First-principles data

| compound | space group | case | functional | computed lowest direct bandgap [eV] |
|---|---|---|---|---|
| Nb2SnO6 | C2/c | +4.5% biaxial strain in (001), no Poisson relaxation | PBE0 | 3.751 |
| Hf2FePtSb2 | I-42d | - | ωB97X | 5.769 |
| C4HN5 | P21/c | uniaxially strained by +1.5% along [100], zero transverse strain | DD-RSH-CAM | 7.139 |
| PtZr3S6Se2 | P3m1 | -4.5% biaxial strain in (0001), no Poisson relaxation | B3PW91 | 2.140 |